Crystal; Case; Functional; Remark; Reaction energy relative to isolated adsorbed species, without coadsorbate interactions [eV]
reaction Zr(Cp)* → Zr(cyclo[CCHCHCHCH])* + H* on Si-terminated ZrSi2(021) (axes c < a < b); -; RPBE//rev-vdW-DF2; this method puts whole depositions too far uphill; 0.74
the reaction N2H4* → 2 NH2* on Mo(110) precovered with 2.3 (Cp) per nm²; 1.75 nm² cell; optB88-vdW//rev-vdW-DF2; not checked against measurements; -2.91
reaction Al(C2H5)(Cp)* → Al(Cp)* + C2H5* on Al-terminated θ-CuAl2(001); -; RPBE//rev-vdW-DF2; "this method puts whole depositions too far uphill; a bond is so stretched that an adsorbate may be little more than its pieces"; -0.45
elementary step HN(CH3)2* → N(CH3)2* + H* at the Co/Si-terminated (100) surface of CoSi; -; rev-vdW-DF2; not checked against measurements; 0.12
H-transfer step from adsorbed RuO(OH) to the Ru(0001) surface, RuO(OH)* → RuO2* + H*; -; RPBE//rev-vdW-DF2; this method puts whole depositions too far uphill; 0.18
dissociation step *CH3N(CH3)CHC → *N(CH3)2 + *CHC on the (110) facet of NiAl terminated by both Al and Ni; -; optB88-vdW//rev-vdW-DF2; not checked against measurements; 0.46
surface reaction HCOO_ads → CO2_ads + H_ads on Rh(111) with 11.9 × 10¹⁴ cm⁻² of preadsorbed F; simulation cell of 1.01 nm² in the surface plane; r2SCAN+rVV10//rev-vdW-DF2; "not checked against measurements; the slab's lower magnetic state isn't used"; -0.39
reaction Rh(acac)* → Rh(CH3C(O)CHC(CH2)O)* + H* on Si-terminated MnP-type RhSi(011) (axes b < a < c); acac: acetylacetonate; RPBE//rev-vdW-DF2; this method puts whole depositions too far uphill; 0.42